DFT results

HSE06+D3(BJ) gives HgVO3 (mercury vanadium oxide) (P-1, no. 2) a mean electron effective mass of 1.32 electron masses.